* polar orthorhombic (Pca21) HfO2 with Sc on 6.25% of the cation sites and compensating vacancies on 1.56% of the O sites, film orientation (001), biaxial strain 0%, alloy model: one Hf30Sc2O63 SQS, domain state: single, tensor axes: 1 = long axis, 3 = P direction from the fluorite reference: DFT (PBEsol) (remark: not checked against measurements) effective thin-film piezoelectric coefficient d33,f (substrate-clamped, along the surface normal) -3.09 pm/V
* wurtzite AlN with Sc on 25% of the cation sites, (0001) film at -3% biaxial strain, one quasi-random Al36Sc12N48 cell, single domain: r²SCAN+rVV10 (remark: not checked against measurements) effective thin-film piezoelectric coefficient d33,f (substrate-clamped, along the surface normal) 4.19 pm/V
* polar orthorhombic (Pca21) HfO2 with Gd on 6.25% of the cation sites and compensating vacancies on 1.56% of the O sites, film orientation (111), biaxial strain -2%, alloy model: one Hf30Gd2O63 SQS, domain state: single, tensor axes: 1 = long axis, 3 = P direction from the fluorite reference: DFT (PBEsol) (remark: not checked against measurements) effective thin-film piezoelectric coefficient d33,f (substrate-clamped, along the surface normal) -3.21 pm/V
* polar orthorhombic (Pca21) ZrO2 with V on 12.5% of the cation sites and compensating vacancies on 3.12% of the cation sites, stress-free, one quasi-random Zr27V4O64 cell, single domain, axis 1 the long one and 3 along the polarization as counted from fluorite: r²SCAN+rVV10 (remark: not checked against measurements) substrate-clamped piezoelectric response d33,f along c -4.36 pm/V
* polar orthorhombic (Pca21) Hf0.5Zr0.5O2 with La on 6.25% of the cation sites and compensating vacancies on 1.56% of the O sites, film orientation (001), biaxial strain -2%, alloy model: one Hf15Zr15La2O63 SQS, domain state: single, tensor axes: 1 = long axis, 3 = P direction from the fluorite reference: r²SCAN+rVV10 (remark: not checked against measurements; functionals disagree widely) effective thin-film piezoelectric coefficient d33,f (substrate-clamped, along the surface normal) 0.90 pm/V
* polar orthorhombic (Pca21) Hf0.5Zr0.5O2 with Ba on 3.12% of the cation sites and compensating vacancies on 1.56% of the O sites, film orientation (111), biaxial strain +2%, alloy model: one Zr16Hf15BaO63 SQS, domain state: single, tensor axes: 1 = long axis, 3 = P direction from the fluorite reference: DFT-LDA (remark: not checked against measurements) effective thin-film piezoelectric coefficient d33,f (substrate-clamped, along the surface normal) -0.99 pm/V
* polar o-phase of ZrO2 (Pca2₁), monodomain (001) film at a biaxial strain of 0%, Voigt axes set with 1 on the long axis and 3 on the polarization vector counted from the fluorite structure: DFT-LDA (remark: not checked against measurements) effective thin-film piezoelectric coefficient d33,f (substrate-clamped, along the surface normal) -4.77 pm/V
* wurtzite-structure GaN containing 16.7 at.% magnesium and 16.7 at.% silicon relative to total cations, (0001) monodomain film, in-plane biaxial strain 0%, a single quasi-random Ga32Mg8Si8N48 configuration: r²SCAN+rVV10 (remark: this method missed its lab check) effective thin-film piezoelectric coefficient d33,f (substrate-clamped, along the surface normal) 2.55 pm/V